Simulation summary

crystal & symmetry & functional & permittivity at 633 nm (ε1) & permittivity at 633 nm (ε2) \\
\hline
tetragonal YPdCuSn$_2$ & I$\bar{4}$m2, No. 119 & r2SCAN meta-GGA & -2.0 & 13 \\
La3Ir4Si4 & Immm & r2SCAN meta-GGA & 3.5 & 15 \\
orthorhombic YScRh$_2$Ga$_4$ & Amm2, No. 38 & r2SCAN meta-GGA & -3.3 & 16 \\
MgPd & P4/mmm & r2SCAN meta-GGA & -9.3 & 8.7 \\
PtIr5S8 & F-43m & r2SCAN meta-GGA & 10 & 8.6 \\
orthorhombic Y$_4$GaCBi & Cmcm, No. 63 & r2SCAN meta-GGA & 3.6 & 15 \\
orthorhombic SrRh$_2$Si & Pmmn, No. 59 & r2SCAN meta-GGA & -0.76 & 16 \\
YZr3Ir2 & Pmc21 & r2SCAN meta-GGA & 5.2 & 19 \\
tetragonal Y$_3$Rh$_2$B$_2$N$_3$ & I4/mmm, No. 139 & r2SCAN meta-GGA & 5.3 & 6.2 \\
La3Sn2Ge2 & Immm & r2SCAN meta-GGA & 2.9 & 13 \\
orthorhombic La$_2$AgZn & Pmm2, No. 25 & r2SCAN meta-GGA & -8.0 & 19 \\
tetragonal Ti$_2$Ga$_2$Al & P4/m, No. 83 & r2SCAN meta-GGA & 3.6 & 21 \\